Calculated properties

Nitrogen in an interstitial position complexed with antimony on a lattice site in diamond cubic silicon [Fd-3m] (charge state 0, Cs symmetry) was studied in PBEsol at r2SCAN's lattice, where its average distance between the defect N and its 2 neighbouring Si atoms in a supercell of 64 lattice sites sampled at a single k-point equals 1.732 Å.
the gas-phase dissociative electron attachment e⁻ + SiH2(SMe) → SiH(SMe)⁻ + H was studied in B2GP-PLYP-D3(BJ)//ωB97X-D3(BJ) (remark: not checked against measurements), where its thermochemical onset at 0 K equals 1.55 eV.
gaseous HfF4(py) (name: tetrafluoro(pyridine)hafnium) was studied in binary-encounter-Bethe (BEB) theory on Hartree-Fock orbitals with an ωB97M-V threshold (remark: not checked against measurements; Hartree-Fock's electronic state may differ from DFT's), where its total cross section for ionization by electron impact at 100 eV equals 17.2 Å², its total cross section for ionization by electron impact at 200 eV equals 15.0 Å², its total cross section for ionization by electron impact at 500 eV equals 9.53 Å² and its total cross section for ionization by electron impact at 1000 eV equals 5.97 Å².
Aluminum at the zirconium position in monoclinic HZO [Pc] (polar orthorhombic phase, Hf and Zr in alternate (001) planes, charge 0, spin 1/2, about C1 symmetry, nucleus: O with 1 Al at 1.97 Å, 1 Hf at 2.35 Å and 1 Zr at 2.47 Å, with the most spin) was studied in r2SCAN on HSE06 geometries (remark: a lower, rearranged state exists; in a test radical the isotropic part was over 25% off the all-electron value), where its isotropic part of the ¹⁷O hyperfine tensor equals -94.8 MHz and its anisotropic part b of the ¹⁷O hyperfine interaction (A∥ = a_iso + 2b) equals -114 MHz.
the gas-phase dissociation BF3(SMe2)⁺ (in loosely held pieces) → BF2(SMe2) + F⁺ was studied in ωB97M-V//ωB97X-D3(BJ) (remark: not checked against measurements), where its dissociation energy (T = 0 K) equals 15.88 eV.
planar-constrained hexagonal h-GaN with 16.7% of the cations replaced by Be and 16.7% by Sn (zero stress, one Ga32Be8Sn8N48 special quasirandom structure (SQS)) was studied in HSE06 on r2SCAN+rVV10 geometries (remark: this method missed its lab check), where its calculated E_gap (counting any defect levels) equals 1.6 eV.
Interstitial Fe in alpha-Ga2O3 [R-3c] (charge +2, 4 unpaired electrons, no free-carrier scattering, averaged over directions) was studied in HSE06 (partly with r2SCAN force constants) + T-matrix and Boltzmann transport (remark: the same calculation in r2SCAN missed its lab check on dopants that give free carriers; the defect's scattering is probably a little low; leaves out scattering by the defect's spin or reorientation), where its lattice thermal conductivity κL (300 K, 1e17 defects/cm³) equals 14.7 W/(m K), its lattice thermal conductivity at 300 K for a defect concentration of 1 × 10¹⁸ cm⁻³ equals 14.6 W/(m K), its lattice thermal conductivity κl (300 K, 1e19 defects/cm³) equals 14.2 W/(m K), its lattice thermal conductivity at 300 K for a defect concentration of 1 × 10²⁰ cm⁻³ equals 11.5 W/(m K) and its lattice thermal conductivity at 300 K for a defect concentration of 1 × 10²¹ cm⁻³ equals 6.22 W/(m K).
tetragonal Ni2MgLa2 [P4/mbm] (r2SCAN-relaxed structure) was studied in HSE06 + Boltzmann transport with a constant mean free path (remark: not checked against measurements), where its three-axis average of the transverse orbital MR at a field-mean free path product of 100 T nm equals 2.0 %, its three-axis average of the transverse orbital MR at a field-mean free path product of 1000 T nm equals 42 %, its orbital magnetoresistance with field parallel to current (average of three axes, B times mean free path = 100 T nm) equals 1.3 % and its orbital magnetoresistance with field parallel to current (average of three axes, B times mean free path = 1000 T nm) equals 25 %.
polar orthorhombic Hf0.5Zr0.5O2 (space group 29) with cation-site Ni at 9.38% and compensating O vacancies on 4.69% of the O sublattice (zero stress, single Zr15Hf14Ni3O61 SQS, single domain, axis 1 ∥ long axis, axis 3 ∥ P (fluorite reference)) was studied in r²SCAN (remark: not checked against measurements), where its e33 equals -0.83 C m⁻², its e31 equals -0.52 C m⁻², its e32 equals -0.82 C m⁻², its e15 equals 0.02 C m⁻² and its e24 equals 0.93 C m⁻².
Within r2SCAN+rVV10, the reaction H* + H* → H2(g) (recombinative desorption) with one atom from each of two neighbouring top atoms that aren't dimerised (GeH-H and GeH-H) on H-covered Si(001)-2×1, with its top three layers of Ge (surface supercell of 2.36 nm²) (remark: not checked against measurements) is found to have a reaction energy ΔEr to the isolated products of -0.06 eV, a surface reaction energy excluding product desorption of -0.09 eV and a desorption energy of the gaseous product of 0.03 eV.
Within ωB97M-V/C-PCM//B3LYP-D4, the aqueous cleavage of the Si-N bond of Si(OH)3-NHSiH3 (a cluster model of silicon nitride) by acetic acid (3 further explicit waters, etchant at 1 mol/L, associative path) (remark: this method missed its lab check; ωB97M-V's Si-N barriers are far below those from measured etch rates) is found to have a Gibbs energy of activation at 25 °C taken as the largest increase from the reactants or any preceding minimum of 55.4 kJ/mol and a log₁₀(k_TST/s⁻¹) per bond (25 °C, [etchant] = 1 M) of 3.1.
Within LDA, polar orthorhombic ZrO2 (space group 29) with cation-site Er at 6.25% and compensating O vacancies on 1.56% of the O sublattice ((001) film, εxx = εyy = -2%, single SQS cell (Zr30Er2O63)) (remark: not checked against measurements) is found to have an average low-frequency dielectric constant at constant strain of 24.3, a static relative permittivity εr along the film normal at constant strain of 28.6, an orientationally averaged ε∞ of 5.42, a κ along the long axis a (static, fixed strain) of 19.8, an εb at fixed strain (static) of 24.4 and a static k value along the polar c axis at fixed strain of 28.6.
Within HSE06 on r2SCAN geometries, an O atom (bonded to 2 In at 2.00 to 2.04 Å) in amorphous InGaO_x (In/Ga = 1/1) (undefected host, quenched structure no. 4) (remark: such values missed their lab check; a learned potential made the glass) is found to have a ¹⁷O C_Q of 6.13 MHz.
GaAs (F-43m) at 6.25% C occupancy of the Ga site (1.4×10²¹ C atoms per cm³) (periodic dopants in the neutral charge state, lattice vectors of the r2SCAN-relaxed undoped host, spin-orbit effects omitted) was studied in HSE06 on r2SCAN geometries (remark: not checked against measurements; its carriers are neither clearly free nor bound), where its calculated center of gravity of the majority-spin in-gap impurity band relative to the valence-band maximum equals 1.27 eV, its calculated lowest energy of the dopant-induced majority-spin band in the gap, referenced to the top of the valence band equals 0.43 eV, its calculated highest energy of the dopant-induced gap band in the majority spin channel with respect to the VBM equals 1.40 eV, its fractional occupation of the majority-spin impurity band in the band gap equals 75 %, its C-projected weight of the in-gap impurity band (majority spin) equals 19 % and its total projected weight on C's neighbors of the in-gap impurity states in the majority spin channel equals 34 %.
Within PBE0-D3(BJ)/SMD//B3LYP-D4, the aqueous cleavage of the Si-O bond of SiH(OH)2-OSiH3 (a cluster model of hydrogen silsesquioxane) by water (helped by H3PO4) (3 further explicit waters, etchant at 1 mol/L, associative path) (remark: this method missed its lab check; in ωB97M-V/SMD it lies below a neighboring minimum, so is no barrier from that side) is found to have a Gibbs free energy change at 25 °C from the separated reactants to transition state 1 (Si-O bond-forming step) of 55.0 kJ/mol, a Gibbs free energy of the second transition state (H transfer) relative to the separated reactants at 25 °C of 71.5 kJ/mol and a relative Gibbs energy of TS3 (Si-O scission and H transfer, 25 °C, separated reactants = 0) of 68.8 kJ/mol.
A full inhibitor layer of trimethoxy(propyl)silane (bound by Si(nPr)(OMe)3 → SiC6H15O3* + ½ H2) on clean (0001) surface of ruthenium (1.57 nm² slab cell, inhibitor loading 1.9 molecules/nm²) was studied in r2SCAN+rVV10, where its widest opening diameter with the most weakly bound molecule removed equals 5.5 Å, its van der Waals surface coverage equals 0.91, its diameter of the largest gap in the layer equals 1.5 Å and its mean top-atom height of the adsorbed molecules above the surface equals 6.3 Å.
Within rev-vdW-DF2, SiHN(C(CH3)(NCH(CH3)2))(CH(CH3)2) adsorbed on Ni-terminated δ-Ni2Si(100) (axes b < a < c) is found to have a nearest surface Ni distance from adsorbate N of 1.98 Å, a nearest surface Ni distance from adsorbate H of 1.59 Å, a nearest surface Ni distance from adsorbate Si of 2.15 Å, a shortest adsorbate-surface Si-Si bond length of 2.74 Å, a longest carbon-carbon bond length in the adsorbate of 1.53 Å and a longest C-N bond length in the adsorbate of 1.49 Å.
gaseous AlH3(thf) (name: trihydrido(tetrahydrofuran)aluminium) was studied in r2SCAN-D4//ωB97X-D3(BJ) (remark: not checked against measurements; the ion is at best metastable), where its negative-ion vertical detachment energy (ion made up of loosely held fragments) equals 1.44 eV.
Hydrogen in an interstitial position complexed with aluminum at the hafnium position in m-hafnium oxide (charge +1, spin 1/2, about C1 symmetry, nucleus: Hf with 7 O at 2.02 to 2.25 Å, 2.2 Å from the atom with the most spin) was studied in HSE06 (remark: a lower, rearranged state exists; the isotropic part lacks core polarization), where its isotropic component of the ¹⁷⁷Hf hyperfine tensor equals -13.4 MHz and its ¹⁷⁷Hf dipolar HFC A_dip (A∥ = A_iso + 2A_dip) equals 0.70 MHz.
Within r²SCAN, a Ga atom (bonded to 4 O; 3.84 Å from the defect) at an O vacancy holding one H (charge -1; as H on metal; the missing O was bonded to 3 In; nearest metals In at 2.0 Å, In at 2.2 Å, In at 2.3 Å, Ga at 3.2 Å and Zn at 3.6 Å) in low-density a-InGaZnO4 (ρ = 4.75 g/cm³) (remark: such values missed their lab check; a learned potential made the glass; it may ionize in a larger cell; metals trap two of the electrons, and in HSE06 such forms are almost never as stable as charge +1) is found to have a C_Q(⁷¹Ga) of -22.7 MHz and an electric-field-gradient (EFG) asymmetry η of 0.36.
a V_Mo substitution paired with a neighbouring S vacancy in unsupported monolayer 2H-MoS2 was studied in HSE06 (remark: a hybrid suits the metal reservoir poorly; a lower bound, as the guest's own compounds aren't counted; not checked against measurements), where its E^f(q = 0) at the Mo-rich limit, V chemical potential set by bulk bcc V equals 1.30 eV and its E^f(q = 0) at the S-rich limit, V chemical potential set by bulk bcc V equals -0.16 eV.
SiH(NMe2)3 adsorbed on 4H-SiC(0001), with one OH on each top Si atom (intact molecule, surface coverage 1.02 nm^-2) was studied in RPBE-D3//r2SCAN+rVV10 (remark: not checked against measurements; an idealized termination), where its adsorption energy, negative when adsorption is favourable equals -0.57 eV.
Within r2SCAN+rVV10, the reaction [C4H9S]* + Ru(dmbd)(CO)3 → [C4H9S]Ru(dmbd)(CO)2* + CO (Ru(dmbd)(CO)3 = tricarbonyl(2,3-dimethylbutadiene)ruthenium) at a full inhibitor layer of butanethiol (bound by BuSH → C4H9S* + ½ H2; 6.1 per nm²), less one molecule per cell, on clean (111) surface of copper (supercell area of 1.48 nm²) (remark: a spectator ligand has slipped on or left its metal) is found to have a reacting Ru-S distance at the transition state of 2.65 Å and a reacting Ru-C distance at the transition state of 3.15 Å.
The ligand transfer F* + SiCl4 → Cl* + SiFCl3, which hands Cl to a top Sn atom (originally bonded to 6 F) on SnF4(001) surface (cell area 1.65 nm²) was studied in RPBE//r2SCAN+rVV10 (remark: not checked against measurements), where its adsorption energy E_ads prior to reaction, with negative values for exothermic adsorption equals 0.42 eV, its E_rxn, isolated reactants to isolated products equals -0.67 eV, its energy change from the separated reactants to the products as adsorbed, desorption not included equals -0.38 eV and its product desorption energy equals -0.29 eV.